DFT results

We ran HSE06 on r2SCAN geometries on an O atom (bonded to 1 In, 1 Ga and 2 Zn; to 1 In, 1 Ga and 1 Zn without the defect; 2.97 Å from the defect) at interstitial H (charge +1; as a hydroxyl; nearest metals Ga at 2.4 Å, In at 2.6 Å, Zn at 2.8 Å, Ga at 3.2 Å and Zn at 3.3 Å) in reduced-density amorphous InGaZnO4 (ρ = 4.75 g cm⁻³) (remark: such values missed their lab check; a learned potential made the glass) and found that its ¹⁷O QCC (C_Q) is 2.68 MHz.